Simulation summary

tetragonal ordered Ba₀.₅Sr₀.₅HfO₃ (P4/mmm, No. 123), uniaxial strain ∥ [001]: +2% by AM05 -> electron effective mass 0.47 m_0
orthorhombic Nb₂O₅ (Pmm2, No. 25), +1.5% equibiaxial strain in (001) by PBE -> electron effective mass 0.58 m_0 [measured: Nb2O5 (α): electron mass 4 m_e (oxygen-deficient, n-type, Seebeck effect)]